Simulation summary

[r²SCAN+rVV10] amorphous TeO2, reaction Te-O + NH3 → Te-NH2 + H-O of one molecule with one Te-O bond, at one 1.95 Å bond picked for a low transition state, with the attacked Te bonded to 4 O, and the leaving O to 2 Te at an angle of 134° to the bond, with the molecule beside it, before it reacts (remark: a learned potential made the glass): net Bader charge of the tellurium atom under attack = 2.35 e, q_Bader(leaving O) = -1.20 e, Bader effective charge of the N atom originating from the molecule = -1.26 e, Bader charge on the transferred H atom = 0.52 e